Calculated properties

Q: What does r2SCAN give for a Zn atom (bonded to 5 O; to 4 O without the defect; 3.69 Å from the defect) at an O vacancy (charge 0; the missing O was bonded to 1 In, 1 Ga and 2 Zn; nearest metals Zn at 1.7 Å, Zn at 1.7 Å, Ga at 1.7 Å, In at 2.4 Å and In at 3.4 Å) in amorphous InGaZnO4 quenched at 270 K/ps (remark: not checked against measurements; a learned potential made the glass; includes a lasting rearrangement of the glass; with the core hole its sign may differ)?
A: The initial-state Zn 1s binding-energy shift (relative to its element's mean in the defect-free film) is -0.27 eV and the initial-state Zn 1s binding-energy shift (relative to the same atom without the defect) is -0.06 eV.

Q: What does PBEsol give for the band of the antisymmetric deformation of CH3 bonded to O (mixed with the antisymmetric deformation of CH3 bonded to C; 2 modes per cell) at the reacting site after the step O-H* + Hf(MeCp)2Me(OMe) → O-Hf(MeCp)2(OMe)* + CH4 on alpha-cristobalite SiO2 (101) surface carrying 4.9 × 10¹⁴ single silanols/cm² (computational cell 1.6 nm² in area) (remark: not checked against measurements; the product may have lower forms; rough, from few k-points)?
A: The infrared intensity (per cell, summed over both in-plane directions) is 5.0 km/mol.